Calculated properties

r²SCAN run on Nb7O11 (space group No. 115) finished: crystallographic density D_x = 6.31 g/cm³, cohesive energy of the solid = 6.78 eV atom⁻¹, density of states at the Fermi energy = 0.22 per eV per atom
r²SCAN run on NpBa2CsO6 (space group No. 4) finished: crystallographic density D_x = 6.52 g/cm³, formation energy with respect to competing phases = -15 meV atom⁻¹, cohesive energy of the solid = 5.49 eV atom⁻¹
r2SCAN+rVV10 run on Rb2TiB2O6 (space group No. 166), without spin polarization finished: crystallographic density D_x = 4.03 g/cm³, cohesive energy of the solid = 6.03 eV atom⁻¹
PBE run on Mg2SiS4 (space group No. 82) finished: crystallographic density D_x = 2.13 g/cm³, formation energy with respect to competing phases = 80 meV atom⁻¹, cohesive energy of the solid = 3.89 eV atom⁻¹
r²SCAN run on Cu3HgO6H6Cl2 (space group No. 166) finished: crystallographic density D_x = 4.54 g/cm³, formation energy with respect to competing phases = 35 meV atom⁻¹, cohesive energy of the solid = 3.42 eV atom⁻¹
r²SCAN run on Ni5Sc (space group No. 191) finished: crystallographic density D_x = 7.50 g/cm³, formation energy with respect to competing phases = 9 meV atom⁻¹, cohesive energy of the solid = 4.81 eV atom⁻¹, density of states at the Fermi energy = 0.71 per eV per atom
r2SCAN+U run on NbFeO3 (space group No. 62) finished: crystallographic density D_x = 5.87 g/cm³, formation energy with respect to competing phases = 204 meV atom⁻¹, density of states at the Fermi energy = 0.13 per eV per atom
PBE run on Li2VSiO5 (space group P4/nmm) finished: crystallographic density D_x = 3.11 g/cm³, cohesive energy of the solid = 5.68 eV atom⁻¹